First-principles data

Crystal & Case & Functional & μ$_⊥$(TS) − μ$_⊥$(initial surface) per cell, positive toward the vacuum [e Å] & Hirshfeld charge at the saddle point on the Cl atom taking part in the reaction [e] & Hirshfeld charge at the saddle point on the H atom taking part in the reaction [e] & Change in surface-normal dipole per cell with products adsorbed vs. the pre-reaction surface (outward positive) [e Å] \\
\hline
Si(110), with one H on each top Si atom & etch step (*Si)(*SiH)2SiF + HCl(g) → (*Si)(*SiH)SiClF + *SiH2 (HCl breaking the Si-Si chain bond), 1.25 nm² cell & r2SCAN+rVV10 & -0.42 & -0.22 & -0.03 & -0.06 \\